C<sub>3</sub>Mo<sub>4</sub> (space group No. 139) was studied in r2SCAN+D3(BJ), where its average DOS within approximately ±0.2 eV of the Fermi level equals 0.444 states/eV per atom.
Within WC, PdRu<sub>5</sub>Si<sub>4</sub> (space group No. 123) is found to have an average DOS within approximately ±0.2 eV of the Fermi level of 0.684 states/eV per atom.
GePb<sub>5</sub>Sn<sub>2</sub> (space group No. 6) (biaxially strained by +1.5% in the (001) plane) was studied in HSE03, where its average DOS within approximately ±0.2 eV of the Fermi level equals 0.156 states/eV per atom, its E(ε) − E(0) equals 3.539 meV atom⁻¹ and its mean in-plane stress σ<sub>∥</sub> (positive = tensile) equals 1.002 GPa.
Al<sub>3</sub>Co<sub>4</sub>Ge (space group No. 123) (biaxially strained by -3% in the (001) plane) was studied in DFT (LDA), where its average DOS within approximately ±0.2 eV of the Fermi level equals 0.637 states/eV per atom and its largest single-site spin moment (m<sub>max</sub>) equals 0.003 μB.
B<sub>4</sub>V<sub>3</sub> (space group No. 71) (lattice fixed to that of Ti<sub>3</sub>B<sub>4</sub>) was studied in HSE03, where its average DOS within approximately ±0.2 eV of the Fermi level equals 0.401 states/eV per atom.
Al<sub>2</sub>AsGa<sub>3</sub>N<sub>4</sub> (space group No. 160) was studied in hybrid DFT (HSE06) (remark: doubtful), where its average DOS within approximately ±0.2 eV of the Fermi level equals 0.093 states/eV per atom.
Ta<sub>3</sub>Tl (space group No. 123) was studied in WC, where its average DOS within approximately ±0.2 eV of the Fermi level equals 0.530 states/eV per atom and its avg. Fermi velocity v<sub>F</sub> equals 3.760 10⁵ m/s.
HfZr3Au2 (space group P4mm) was studied in vdW-DF3-opt1, where its average DOS within approximately ±0.2 eV of the Fermi level equals 0.498 states/eV per atom.
ordered PtSi<sub>0.75</sub>Ge<sub>0.25</sub> (space group No. 6) (uniaxial [001] strain of -3%, laterally clamped) was studied in WC, where its average DOS within approximately ±0.2 eV of the Fermi level equals 0.232 states/eV per atom.
Within vdW-DF3-opt2, Mo<sub>5</sub>Ta (space group No. 65) is found to have an average DOS within approximately ±0.2 eV of the Fermi level of 0.530 states/eV per atom.
Within rMS-RPBEl, Al<sub>3</sub>Cu<sub>2</sub>NiZr<sub>3</sub> (space group No. 189) is found to have an average DOS within approximately ±0.2 eV of the Fermi level of 0.520 states/eV per atom.
Within DFT (PBEsol), AuSbSn (space group No. 156) is found to have an average DOS within approximately ±0.2 eV of the Fermi level of 0.442 states/eV per atom, an avg. Fermi velocity v<sub>F</sub> of 11.11 10⁵ m/s, an arithmetic mean of the Voigt and Reuss shear moduli of 18.29 GPa, an E<sub>Hill</sub> of 50.17 GPa, a C<sub>11</sub> of 82.78 GPa and a C<sub>12</sub> of 48.40 GPa.
Within rev-vdW-DF2, Ag2ZnAsS4 (space group I-42m) is found to have an average DOS within approximately ±0.2 eV of the Fermi level of 0.338 states/eV per atom.
CaZnSn (space group P63mc) (at 1 GPa) was studied in hybrid DFT (HSE06), where its average DOS within approximately ±0.2 eV of the Fermi level equals 0.075 states/eV per atom.
Within optB88-vdW, LaMg<sub>3</sub>Y<sub>2</sub> (space group No. 123) is found to have an average DOS within approximately ±0.2 eV of the Fermi level of 1.179 states/eV per atom.
CoCu<sub>8</sub> (space group No. 139) (lattice fixed to that of Cu<sub>8</sub>Al) was studied in DFT (PBEsol), where its average DOS within approximately ±0.2 eV of the Fermi level equals 0.729 states/eV per atom, its electron spin polarization in an energy window around E<sub>F</sub> equals -57.56 % and its largest single-site spin moment (m<sub>max</sub>) equals 1.201 μB.